Computed values

Compound & Space group & System & Method & Formation energy per atom [eV per atom] \\
\hline
SnSb2Se3S & Pnma & - & r2SCAN+rVV10 & -0.34 \\
Li$_{6}$SbH$_{2}$I & Fm-3m & - & r2SCAN+rVV10 & -0.70 \\
BaHfAl & Pmmn & - & r2SCAN & -0.24 \\
scandium vanadate & P2$_{1}$ & - & r2SCAN & -2.97 \\
Ni$_{2}$CuC$_{2}$ & P-3m1 & - & r2SCAN & 0.70 \\
LuNbO$_{3}$ & Pnma & - & r2SCAN & -3.28 \\
ScAsS3 & Pnma & no spin & r2SCAN+rVV10 & -1.15 \\
ThCN & C2/m & - & r2SCAN & -1.14 \\